[harmonic transition-state theory on rev-vdW-DF2] conversion of surface-bound Zn(C2H5)2 and MoF6 into surface-bound Zn(C2H5)2F and MoF5 on Mo(110) (remark: this method missed its lab check on barriers; an adsorbed state has a lower form, perhaps behind a barrier; the path may rise further; only an estimate, as no saddle converged; further bonds break past the saddle): log10 of the forward rate constant in s⁻¹ at 200 °C, per site at unit coverages = 10.9, log10 of the forward rate constant in s⁻¹ at 300 °C, per site at unit coverages = 11.2, log10 of the forward rate constant in s⁻¹ at 400 °C, per site at unit coverages = 11.3
[harmonic transition-state theory on optB88-vdW//rev-vdW-DF2] CH2C(CH)O* dissociation to CH2C(C)O* + H* at the (111) surface of rhodium (remark: the same calculation in rev-vdW-DF2 missed its lab check on barriers): lg(k_fwd/s⁻¹) at 200 °C = 10.1, lg(k_fwd/s⁻¹) at 300 °C = 10.8, lg(k_fwd/s⁻¹) at 400 °C = 11.3, log10 of the site-normalized backward rate constant in s⁻¹ at unit coverages, 300 °C = 9.9
[harmonic transition-state theory on rev-vdW-DF2] breakup of surface-bound CH3NH2 into surface-bound CH3NH and H fragments on (021)-oriented, Si-terminated C49 TiSi2 (crystal axes chosen so that a < c < b) (remark: this method missed its lab check on barriers): lg(k_fwd/s⁻¹) at 200 °C = 7.6, lg(k_fwd/s⁻¹) at 300 °C = 8.4, lg(k_fwd/s⁻¹) at 400 °C = 8.9, log10 of the site-normalized backward rate constant in s⁻¹ at unit coverages, 300 °C = 0.0, log10 of the reactive sticking coefficient at 300 °C = -0.2
[harmonic transition-state theory on rev-vdW-DF2] conversion of surface-bound Si2H6 to surface-bound SiH3SiH2 and one H adatom on Ir(111) with acac preadsorbed at an areal density of 3.1 nm⁻², 1.61 nm² cell, acac: acetylacetonate (remark: this method missed its lab check on clean surfaces' barriers; it may split as it lands; the layer has a lower arrangement that the search missed; the barrier may be too high, as the path starts above the reactants' lowest state; the layer rearranges into a higher form than its reference, and a lower one may exist; the search may have missed a lower arrangement of the layer; the saddle is mainly another motion than the bond's breaking): lg(k_fwd/s⁻¹) at 200 °C = 5.3, lg(k_fwd/s⁻¹) at 300 °C = 6.3, lg(k_fwd/s⁻¹) at 400 °C = 7.0
[harmonic transition-state theory on RPBE//rev-vdW-DF2] decomposition CH2OH* → HCHO* + H* over Ni-terminated δ-Ni2Si(100), indexed with b < a < c: lg(k_fwd/s⁻¹) at 200 °C = 6.9, lg(k_fwd/s⁻¹) at 300 °C = 8.0, lg(k_fwd/s⁻¹) at 400 °C = 8.8, log10 of the site-normalized backward rate constant in s⁻¹ at unit coverages, 300 °C = 6.1
[harmonic transition-state theory on optB88-vdW//rev-vdW-DF2] reaction Ru(tmm)(CO)3* + O* → Ru(CO)3* + CH2C(CH2)CH2O* on Ru(0001) precovered with 10.1 O per nm², 1.59 nm² cell, tmm: trimethylenemethane (remark: the same calculation in rev-vdW-DF2 missed its lab check on clean surfaces' barriers; the barrier may be far too high, as the path may not begin at the reactant's lowest pose; the barrier may be too low, as DFT didn't follow the whole path; DFT didn't follow the whole path; may be too fast, as any rise to the separated fragments isn't counted): log10 of the forward rate constant in s⁻¹ at 200 °C, per site at unit coverages = -9.8, log10 of the forward rate constant in s⁻¹ at 300 °C, per site at unit coverages = -5.8, log10 of the forward rate constant in s⁻¹ at 400 °C, per site at unit coverages = -3.0
[harmonic transition-state theory on r²SCAN+rVV10//rev-vdW-DF2] cyclo[C(CH2CH3)(SiI)CHCHCHCH]* → cyclo[C(CH2CH3)(Si)CHCHCHCH]* + I* on Ni/Si-terminated NiSi(111) (remark: the same calculation in rev-vdW-DF2 missed its lab check on barriers; the saddle has no imaginary mode on a rigid slab; the surface itself rearranges; the barrier may be too low, as DFT didn't follow the whole path): lg(k_fwd/s⁻¹) at 200 °C = 10.1, lg(k_fwd/s⁻¹) at 300 °C = 10.7, lg(k_fwd/s⁻¹) at 400 °C = 11.1, log10 of the site-normalized backward rate constant in s⁻¹ at unit coverages, 300 °C = 3.9
[harmonic transition-state theory on r²SCAN+rVV10//rev-vdW-DF2] the reaction SiHCl3* → SiHCl2* + Cl* on Si-terminated HfSi(210) (axes b < c < a) (remark: the same calculation in rev-vdW-DF2 missed its lab check on barriers; the barrier may be too low, as DFT didn't follow the whole path; it probably has a faster way to split): lg(k_fwd/s⁻¹) at 200 °C = 10.6, lg(k_fwd/s⁻¹) at 300 °C = 10.9, lg(k_fwd/s⁻¹) at 400 °C = 11.1, log10 of the site-normalized backward rate constant in s⁻¹ at unit coverages, 300 °C = 2.9, log10 of the reactive sticking coefficient at 300 °C = 0.0
[harmonic transition-state theory on RPBE//rev-vdW-DF2] elementary step *H2 + *F → *HF + *H on the Si-terminated (011) surface of IrSi (lattice parameters b < a < c): log10 of the forward rate constant in s⁻¹ at 200 °C, per site at unit coverages = -6.3, log10 of the forward rate constant in s⁻¹ at 300 °C, per site at unit coverages = -3.6, log10 of the forward rate constant in s⁻¹ at 400 °C, per site at unit coverages = -1.7, log10 of the site-normalized backward rate constant in s⁻¹ at unit coverages, 300 °C = 7.5
[harmonic transition-state theory on RPBE//rev-vdW-DF2] reaction HI* → H* + I* on Sc/Si-terminated ScSi(010) (axes c < a < b) (remark: the saddle is mainly another motion than the bond's breaking): lg(k_fwd/s⁻¹) at 200 °C = 11.6, lg(k_fwd/s⁻¹) at 300 °C = 11.8, lg(k_fwd/s⁻¹) at 400 °C = 11.9, log10 of the reactive sticking coefficient at 300 °C = -1.3
[harmonic transition-state theory on rev-vdW-DF2] elementary step CH3NH* → CH3N* + H* on Si-terminated MoSi2(10-11) (hexagonal phase) (remark: this method missed its lab check on barriers): lg(k_fwd/s⁻¹) at 200 °C = 2.8, lg(k_fwd/s⁻¹) at 300 °C = 4.7, lg(k_fwd/s⁻¹) at 400 °C = 6.0, log10 of the site-normalized backward rate constant in s⁻¹ at unit coverages, 300 °C = 4.1
[harmonic transition-state theory on rev-vdW-DF2] the reaction SiHN(CH3)2* → N(CH3)2* + SiH* on Si-terminated TiSi(210) (axes b < c < a) (remark: this method missed its lab check on barriers): lg(k_fwd/s⁻¹) at 200 °C = 4.2, lg(k_fwd/s⁻¹) at 300 °C = 5.9, lg(k_fwd/s⁻¹) at 400 °C = 7.1, log10 of the site-normalized backward rate constant in s⁻¹ at unit coverages, 300 °C = 10.3
[harmonic transition-state theory on rev-vdW-DF2] CH3CHCH2* -> CH2CHCH2* + H* on RhSi(011) with the MnP structure, Si-terminated, in the b < a < c setting (remark: this method missed its lab check on barriers): lg(k_fwd/s⁻¹) at 200 °C = 8.3, lg(k_fwd/s⁻¹) at 300 °C = 9.3, lg(k_fwd/s⁻¹) at 400 °C = 9.9, log10 of the site-normalized backward rate constant in s⁻¹ at unit coverages, 300 °C = 8.2, log10 of the reactive sticking coefficient at 300 °C = -0.8
[harmonic transition-state theory on rev-vdW-DF2] elementary step MoOI3* + * → MoOI2* + I* on Mo3Si(110) with Si termination (remark: this method missed its lab check on barriers): lg(k_fwd/s⁻¹) at 200 °C = 10.2, lg(k_fwd/s⁻¹) at 300 °C = 10.6, lg(k_fwd/s⁻¹) at 400 °C = 10.9, log10 of the site-normalized backward rate constant in s⁻¹ at unit coverages, 300 °C = 7.9
[harmonic transition-state theory on RPBE//rev-vdW-DF2] the reaction cyclo[CH2CH2CH2CH2CH2]* → cyclo[CH2CH2CH2CH2CH]* + H* on Al/Ni-terminated NiAl(110) (remark: the reactant is unbound in this method, so this means little): lg(k_fwd/s⁻¹) at 200 °C = -4.0, lg(k_fwd/s⁻¹) at 300 °C = -1.2, lg(k_fwd/s⁻¹) at 400 °C = 0.8
[harmonic transition-state theory on optB88-vdW//rev-vdW-DF2] the reaction MoO(NH3)(OH)* → MoO(NH3)* + OH* on Mo/N-terminated β-Mo2N(001) (remark: the same calculation in rev-vdW-DF2 missed its lab check on barriers): lg(k_fwd/s⁻¹) at 200 °C = 2.8, lg(k_fwd/s⁻¹) at 300 °C = 4.5, lg(k_fwd/s⁻¹) at 400 °C = 5.7, log10 of the site-normalized backward rate constant in s⁻¹ at unit coverages, 300 °C = 12.5
[harmonic transition-state theory on optB88-vdW//rev-vdW-DF2] reaction NiCp(NO)* → Ni(NO)* + (Cp)* on Si-terminated NiSi2(111) (remark: the same calculation in rev-vdW-DF2 missed its lab check on barriers): lg(k_fwd/s⁻¹) at 200 °C = 10.4, lg(k_fwd/s⁻¹) at 300 °C = 10.9, lg(k_fwd/s⁻¹) at 400 °C = 11.3, log10 of the site-normalized backward rate constant in s⁻¹ at unit coverages, 300 °C = 10.4, log10 of the reactive sticking coefficient at 300 °C = 0.0
[harmonic transition-state theory on rev-vdW-DF2] CHCHCCHCHC(a) → CCHCHC(a) + C2H2(a) on the cobalt (0001) surface (remark: this method missed its lab check on barriers): lg(k_fwd/s⁻¹) at 200 °C = 4.8, lg(k_fwd/s⁻¹) at 300 °C = 6.3, lg(k_fwd/s⁻¹) at 400 °C = 7.3, log10 of the site-normalized backward rate constant in s⁻¹ at unit coverages, 300 °C = 3.5
[harmonic transition-state theory on RPBE//rev-vdW-DF2] the reaction Al(N(CH3)2)3F* → Al(N(CH3)2)2F* + N(CH3)2* on Al-terminated Al3Ti(110): lg(k_fwd/s⁻¹) at 200 °C = 9.6, lg(k_fwd/s⁻¹) at 300 °C = 10.2, lg(k_fwd/s⁻¹) at 400 °C = 10.7, log10 of the site-normalized backward rate constant in s⁻¹ at unit coverages, 300 °C = -0.2
[harmonic transition-state theory on optB88-vdW//rev-vdW-DF2] reaction Ru(EtCp)* + H* → Ru* + EtCpH* on Al-terminated RuAl(100), EtCpH: 1-ethylcyclopentadiene (remark: the same calculation in rev-vdW-DF2 missed its lab check on barriers; the saddle is only one stage's, and another may be higher; a much lower path may exist; DFT didn't follow the whole path): log10 of the forward rate constant in s⁻¹ at 200 °C, per site at unit coverages = -13.2, log10 of the forward rate constant in s⁻¹ at 300 °C, per site at unit coverages = -8.5, log10 of the forward rate constant in s⁻¹ at 400 °C, per site at unit coverages = -5.3, log10 of the site-normalized backward rate constant in s⁻¹ at unit coverages, 300 °C = 5.8
[harmonic transition-state theory on rev-vdW-DF2] reaction Ti(CH3CH(CH3)O)4(NH2)* → Ti(CH3CH(CH3)O)4* + NH2* on N/Ti-terminated TiN(100) (remark: this method missed its lab check on barriers): lg(k_fwd/s⁻¹) at 200 °C = 2.5, lg(k_fwd/s⁻¹) at 300 °C = 4.4, lg(k_fwd/s⁻¹) at 400 °C = 5.7, log10 of the site-normalized backward rate constant in s⁻¹ at unit coverages, 300 °C = 6.8
[harmonic transition-state theory on optB88-vdW//rev-vdW-DF2] surface reaction Al(acac)(CH3)2(ads) → Al(CH3)2(ads) + acac(ads) on RhAl(110) with Al/Rh termination, acac: acetylacetonate (remark: the same calculation in rev-vdW-DF2 missed its lab check on barriers; only an estimate, as no saddle converged): lg(k_fwd/s⁻¹) at 200 °C = 2.8, lg(k_fwd/s⁻¹) at 300 °C = 5.0, lg(k_fwd/s⁻¹) at 400 °C = 6.6, log10 of the site-normalized backward rate constant in s⁻¹ at unit coverages, 300 °C = 10.9, log10 of the reactive sticking coefficient at 300 °C = -2.8
[harmonic transition-state theory on r²SCAN+rVV10//rev-vdW-DF2] elementary step C2H6* → C2H5* + H* at the Al/Co-terminated (110) surface of CoAl (remark: the same calculation in rev-vdW-DF2 missed its lab check on barriers; the slab's lower magnetic state isn't used): lg(k_fwd/s⁻¹) at 200 °C = 7.3, lg(k_fwd/s⁻¹) at 300 °C = 8.0, lg(k_fwd/s⁻¹) at 400 °C = 8.6, log10 of the site-normalized backward rate constant in s⁻¹ at unit coverages, 300 °C = 4.1, log10 of the reactive sticking coefficient at 300 °C = -3.8
[harmonic transition-state theory on r²SCAN+rVV10//rev-vdW-DF2] the reaction CH3CHCH2* → CH2CHCH2* + H* on Cu(111) (remark: the same calculation in rev-vdW-DF2 missed its lab check on barriers): lg(k_fwd/s⁻¹) at 200 °C = 4.0, lg(k_fwd/s⁻¹) at 300 °C = 5.4, lg(k_fwd/s⁻¹) at 400 °C = 6.4, log10 of the site-normalized backward rate constant in s⁻¹ at unit coverages, 300 °C = 6.4, log10 of the reactive sticking coefficient at 300 °C = -5.4